First-principles data

When a sheet of WMoS4 is calculated with DFT (PBE), the electron affinity is 4.14 eV.
When a freestanding sheet of PtSSe (+3% in-plane biaxial strain) is calculated with BLYP, the electron affinity is 4.33 eV.
When a sheet of LiGaSSe (on the lattice of InGaSSe) is calculated with DFT-LDA (remark: doubtful), the electron affinity is 5.99 eV.
We ran HSE06@PBE on a sheet of BiSb3Se6 and found that its electron affinity is 4.62 eV.
When a freestanding sheet of PbBi2Te4 (lead bismuth telluride) is calculated with DFT (PBEsol), the electron affinity is 4.42 eV.
We ran DFT-LDA on a freestanding sheet of ordered SnS1.5Se0.5 (remark: doubtful) and found that its electron affinity is 5.49 eV.
When a sheet of MoS2 (+2.4% biaxial strain in its plane) is calculated with DFT (PBEsol), the electron affinity is 4.52 eV.
We ran HSEsol on a sheet of HfSnSSe3 (remark: doubtful: the step to a band edge, which was taken from another method's bands, may not hold here) and found that its electron affinity is 6.20 eV.
We ran hybrid DFT (HSE06) on a freestanding sheet of BiTeI (remark: doubtful) and found that its electron affinity is 3.84 eV.
When a freestanding sheet of As2Se3 (+1.6% in-plane biaxial strain) is calculated with DFT (r2SCAN) (remark: doubtful: it relaxed to a cell whose proportions differ from the given one's by over 8%), the electron affinity is 3.64 eV.
We ran PBE0@PBE on a sheet of PbI2 and found that its electron affinity is 3.35 eV.
When a freestanding sheet of Sn2SO (-1% in-plane biaxial strain) is calculated with DFT (PBEsol) (remark: doubtful), the electron affinity is 3.68 eV.
We ran DFT (r2SCAN) on a freestanding sheet of WSSe (uniaxially strained by +1% along a shortest lattice vector) and found that its electron affinity is 3.86 eV.
We ran DFT (PBEsol) on a sheet of WMoSe3Te (+0.75% uniaxial strain in its plane, at right angles to a shortest lattice vector) (remark: doubtful) and found that its electron affinity is 3.99 eV.
When a freestanding sheet of HfSnS4 (hafnium tin sulfide) is calculated with hybrid DFT (HSE06), the electron affinity is 6.08 eV.
We ran DFT-LDA on a sheet of MoSSe (+3% biaxial strain in its plane) (remark: doubtful) and found that its electron affinity is 4.64 eV.
When a freestanding sheet of PbCdBr4 (lead cadmium bromide) (+1% in-plane biaxial strain) is calculated with WC, the electron affinity is 3.77 eV.
When a freestanding sheet of Tl3Ga3Se4Te2 is calculated with DFT-LDA (remark: doubtful), the electron affinity is 4.89 eV.
When a sheet of BO2N (+0.5% uniaxial strain in its plane, at right angles to a shortest lattice vector) is calculated with DFT (PBEsol) (remark: doubtful), the electron affinity is 7.24 eV.
When a freestanding sheet of Cr2I2ClBr3 is calculated with DFT (r2SCAN) (remark: doubtful), the electron affinity is 5.02 eV.
When a freestanding sheet of ZrPb3S8 (zirconium lead sulfide) is calculated with r2SCAN+rVV10, the electron affinity is 6.70 eV.
When a freestanding sheet of GeSe (+3% in-plane biaxial strain) is calculated with HSE06@PBE, the electron affinity is 3.38 eV.
When a freestanding sheet of Bi2In2As3Br3 is calculated with rVV10 (remark: doubtful), the electron affinity is 5.22 eV.
We ran DFT (PBEsol) on a freestanding sheet of CrCl3 (chromium chloride) (-1.5% in-plane biaxial strain) and found that its electron affinity is 4.65 eV.